- SrCaZnGa (Amm2): SCAN calculated E_gap 0.0 eV
- La₃LuS₄F₄ (Imm2): r2SCAN-L electron effective mass m* 0.51 m0
- CdGaSbTe (R3m), +0.75% biaxial strain parallel to (0001): optB88-vdW strain-induced change in total energy 0.945 meV per atom, average in-plane stress (tensile positive) 0.542 GPa
- ZrTi2Se6 (P-3m1), -3.6% uniaxial strain along [1-100]: rVV10 (remark: without LO-TO splitting) top zone-centre optical mode 285 cm⁻¹
- HfZrNi₄B₄ (Cmmm): DFT-r2SCAN calculated E_gap 0.0 eV
- NbPt₂ (Immm), +1.6% biaxial strain parallel to (001), zero out-of-plane strain: SOGGA11 average DOS within approximately ±0.2 eV of the Fermi level 0.581 states/eV per atom, average v_F 5.941 10⁵ m/s, strain-induced change in total energy 13.53 meV per atom, average in-plane stress (tensile positive) 8.803 GPa
- Ga₇As₄Sb₃ (R3m), at a pressure of 4 GPa: HISS calculated E_gap 0.8 eV
- Ti₅Pt (Cmmm): DFT-HSE06 volume 16 Å^3/atom
- PtNi₂Si₄ (R3̄m), at a pressure of 6 GPa: DFT-r2SCAN cell parameter a 3.629 angstrom, c-axis lattice parameter 24.21 angstrom, ρ 7.665 g cm⁻³, mean nearest-neighbour distance 2.314 angstrom, shortest bond length from Pt to its first coordination sphere 2.493 angstrom, longest Pt bond length in the first coordination shell 2.530 angstrom
- HgSc₂Se₂Te₂ (C2), +3% biaxial strain parallel to (001), zero out-of-plane strain: r2SCAN0 calculated minimum direct band gap 2.902 eV
- FrAgCu₂Se₂ (C2/m): DFT-PBEsol heat of formation -0.4 eV/atom
- PdAg₅ (Cmmm), +2.4% biaxial strain parallel to (100): DFT-HSE06 volume 17 Å^3/atom
- TiCu2Al (Fm-3m): PET-OMAD-S (machine-learned potential) minimum optical phonon frequency ω_min at the Γ point (imaginary modes negative) 132.4 cm⁻¹
- BaMgPd₂Zn₂ (P3̄m1), +1% biaxial strain parallel to (112̄0), zero out-of-plane strain: DFT-PBEsol (remark: without LO-TO splitting) top zone-centre optical mode 238 cm⁻¹
- Sb₃GaS₄Te₂ (Cm): DFT-PBEsol (remark: without LO-TO splitting) top zone-centre optical mode 352 cm⁻¹
- Ta₄ZnC₂S (P6̄m2): DFT-r2SCAN phonon-induced electrical resistivity parallel to the basal plane at 300 K 45.13 μΩ-cm, c-axis resistivity due to electron-phonon scattering at 300 K 61.81 μΩ-cm, λ_e-ph 0.900, electron mean free path at 300 K 2.888 nm
- PdNiInSn (F4̄3m): revTPSS average DOS within approximately ±0.2 eV of the Fermi level 0.308 states/eV per atom, average v_F 8.587 10⁵ m/s
- orthorhombic cesium lead bromide, -1.2% strain applied along the [100] axis: DFT-r2SCAN (remark: without LO-TO splitting) top zone-centre optical mode 148 cm⁻¹
- TiAl2 (Cmmm): DFT-PBEsol average DOS within approximately ±0.2 eV of the Fermi level 0.432 states/eV per atom
- GaAlSeS (P3m1): GW (G0W0 from r2SCAN) calculated E_gap 2.5 eV
- SnPb₄Ge₅ (R3m): PET-MAD-S 1.6 (machine-learned potential) polycrystalline shear modulus in the Voigt-Reuss-Hill approximation 18.88 GPa, modulus of elasticity (Hill average) 49.86 GPa, C11 74.85 GPa, C12 33.60 GPa, C13 30.19 GPa, C33 78.44 GPa
- ZrLiSi (P6̄m2): DFT-r2SCAN heat of formation -0.5 eV/atom
- Sr2Ca4Te5Se (C2/m): r2SCAN+D3(BJ) (remark: doubtful: it includes the strain energy of another functional's geometry) heat of formation -2.0 eV/atom
- Mg₃Cd₄S₅Se₂ (R3m): DFT (LDA) calculated minimum direct band gap 1.313 eV